Calculated properties

When PbSe (halite, Fm-3m) is measured, the density is 8275 kg/m³. With rev-vdW-DF2, we obtain for lead monoselenide (PbSe) (#63) a mass density of 8.279 g cm⁻³, a mean nearest-neighbour distance of 2.847 Å, a unit cell dimension a of 4.279 Å, a lattice parameter b of 11.99 Å, a c lattice constant of 4.474 Å and a mean bond length between the Se site and its 5 nearest neighbours of 3.046 Å.